According to r2SCAN, MgB2C2 (R-3c) has a magnetic moment of 0.00 μB per atom. At the r2SCAN level, MoSn15Ge16Si31As (P1) (remark: the magnetic order is undecided) shows a magnetic moment of 0.05 μB per atom. At the r2SCAN+rVV10 level, AgHfF7 (P21) shows a magnetic moment of 0.00 μB per atom. According to r2SCAN, Cs8RaTi2O9 (P1) has a magnetic moment of 0.00 μB per atom. According to r2SCAN, TlTiTe2 (P-3m1) (remark: the magnetic order is undecided) has a magnetic moment of 0.00 μB per atom. According to r2SCAN, La8Ni26Br3 (P2/m) (remark: the magnetic order is undecided) has a magnetic moment of 0.16 μB per atom. At the r2SCANh level, RaHfN2 (Pna21) shows a magnetic moment of 0.00 μB per atom. At the r2SCAN+rVV10 level, Tb19As7Se18 (P1) (remark: 4f moments left out) shows a magnetic moment of 0.00 μB per atom. According to r2SCAN, Mn5Al4Bi (P4/nmm) (remark: the magnetic order is undecided) has a magnetic moment of 0.00 μB per atom. According to r2SCAN, VO (R-3) has a magnetic moment of 0.00 μB per atom. At the r2SCAN+rVV10 level, K4SnS4 (P-421c) shows a magnetic moment of 0.00 μB per atom. According to r2SCAN, La2AgSbO6 (P21/c) has a magnetic moment of 0.00 μB per atom. According to r2SCANh, TlTaF6 (P2/c) has a magnetic moment of 0.00 μB per atom. At the r2SCAN level, LiBaAs (P-6m2) shows a magnetic moment of 0.00 μB per atom. At the r2SCAN level, AgBi9Nb4W4O36 (Pm) shows a magnetic moment of 0.00 μB per atom. According to r2SCAN, YPaO4 (R-3m) has a magnetic moment of 0.00 μB per atom. At the r2SCAN level, MgSiN2 (Pmc21) shows a magnetic moment of 0.00 μB per atom. At the r2SCAN+rVV10 level, Ba3Zr2S7 (Cmcm) shows a magnetic moment of 0.00 μB per atom. According to OFR2, RhPtBi2 (P-3m1) has a magnetic moment of 0.00 μB per atom. At the r2SCAN level, La3IrO7 (Cmcm) shows a magnetic moment of 0.00 μB per atom. At the r2SCAN+rVV10 level, K3Rh9In3Sn8 (R-3m) (remark: the magnetic order is undecided) shows a magnetic moment of 0.03 μB per atom. According to HSE06, CuAlI4 (P-42c) has a magnetic moment of 0.00 μB per atom. At the r2SCAN level, TiIr4Zn3 (Im-3m) shows a magnetic moment of 0.00 μB per atom. According to r2SCAN, MgTi2ON2 (I4/mmm) has a magnetic moment of 0.00 μB per atom.